Computed values

Task: estimate the r2SCAN meta-GGA result for the Al vacancy on the Al-terminated (110) surface of C2/m CuAl (ideal cut, lowest-energy termination, cell with β = 125°) (remark: not checked against measurements; a lower form of the defect may exist; this ideal face wouldn't be stable in equilibrium; the path runs obliquely to this direction).
Answer: attempt frequency ν0 (Vineyard) along [1-10] 46 THz and imaginary frequency of the transition state for diffusion along [1-10] (absolute value) 2.1 THz